Computed values

a-SiO2/largely crystalline HfO2 with a mixed MgO_x–SrO_x layer (50% Mg, 50% Sr, dose 10.9×10¹⁴ cations/cm²)
functional: r2SCAN
remark: a learned potential made the glass; this method failed its lab check
V_t shift: -1.234 V
additional thickness: 3.021 Å
formation energy per cation from the crystalline oxide: -0.478 eV

F-43m GaP(110) with a Fm-3m TbAs(100) overlayer
functional: r2SCAN+rVV10
remark: this method failed a lab check: work of separation
work of separation (WoS): 0.62 J m⁻²

F-43m ZnTe(110) on top of Fm-3m Na2Te(110)
functional: r2SCAN+rVV10 with HSE06 band edges
VBO (ZnTe − Na2Te): 0.87 eV
CBO (ZnTe − Na2Te): 0.18 eV

monolayer MoSSe (Se side down) in contact with Fe(100)
functional: r2SCAN+rVV10 with HSE06 band edges
remark: this method failed a lab check: a barrier's change between two contacts, against spectra
Schottky barrier to the conduction band: 0.622 eV
Schottky barrier to the valence band: 1.325 eV

Im-3m W(110) with a Fd-3m La2Zr2O7(110) overlayer
functional: r2SCAN+rVV10
remark: an idealized interface; this method failed its lab check
inverse areal capacitance of the interface with ions free to relax: 0.6 m²/F
relaxed-ion EOT penalty: 0.2 Å

Pm-3m RuAl(100) with a Pnma SrHfO3(010) overlayer
functional: r2SCAN+rVV10
remark: an idealized interface; this method failed its lab check
inverse areal capacitance of the interface with ions free to relax: 0.0 m²/F
relaxed-ion EOT penalty: 0.0 Å

Ibam Ba2ZnBi2(011) on I4/mmm Ba2ZrO4(110)
functional: r2SCAN+rVV10
work of separation (WoS): 0.88 J m⁻²
minimum distance across the interface d_min: 2.47 Å
interface dipole (ID): 0.58 eV

I4/mmm Gd2BiO2(001) on C2/c ZrMo2O8(001)
functional: r2SCAN+rVV10 with HSE06 band edges
remark: this method failed a lab check: a barrier's change between two metals on one substrate; 4f levels left out
Schottky barrier to the conduction band: 0.47 eV
Schottky barrier to the valence band: 3.86 eV

InP/In0.5Ga0.5As0.9375P0.0625 heterostructure (substrate: InP(001))
functional: HSE06 with spin–orbit coupling
CBO (In0.5Ga0.5As0.9375P0.0625 − InP): -0.263 eV
VBO (InP − In0.5Ga0.5As0.9375P0.0625): -0.424 eV
calculated E_g(InP): 1.384 eV
calculated E_g(In0.5Ga0.5As0.9375P0.0625): 0.698 eV

LaCu2 on a SiGe(001) substrate
functional: r2SCAN with HSE06 band edges
remark: this method failed its lab check
Schottky barrier to the conduction band: 0.63 eV
Schottky barrier to the valence band: 0.41 eV

P42/nmc ZrO2(001) with a P4/mbm Hf3Ge2(100) overlayer
functional: r2SCAN+rVV10
minimum distance across the interface d_min: 1.99 Å
interface dipole (ID): -0.12 eV

P31c Si3N4(10-10) with an I4/m Zr5Te4(110) overlayer
functional: r2SCAN+rVV10
minimum distance across the interface d_min: 2.14 Å
interface dipole (ID): 0.25 eV